First-principles data

CrO(PO4) (P4/n) by SCAN -> cell volume per atom 11.2 Å³/atom
LaBi8Fe7(BO3)16 (P-1, no. 2) by r2SCAN+U -> cell volume per atom 11.1 Å³/atom
B14C12N13 (P-3, no. 147) by r²SCAN -> cell volume per atom 9.5 Å³/atom
Al2Mo3O12 (R-3c, no. 167) by r²SCAN -> cell volume per atom 16.1 Å³/atom
SrCa2BiN (P4/mmm, no. 123) by GGA-PBEsol -> cell volume per atom 24.4 Å³/atom
NbCuAg (P4/nmm) by r²SCAN -> cell volume per atom 15.6 Å³/atom
Ta2NbB6 (R-3m) by r²SCAN -> cell volume per atom 9.6 Å³/atom
LiNb2CO2 (P-3m1, no. 164) by r²SCAN -> cell volume per atom 10.5 Å³/atom
MnIrTe4 (P-3m1) by GGA-PBEsol -> cell volume per atom 24.1 Å³/atom
Mg2Zn2Ta2O9 (P-3c1, no. 165) by r²SCAN -> cell volume per atom 10.8 Å³/atom
KB3C2N2 (P-6) by r2SCAN+rVV10 -> cell volume per atom 12.9 Å³/atom
KHf3Ti6Sn2Bi3 (C2/m, no. 12) by r²SCAN -> cell volume per atom 23.1 Å³/atom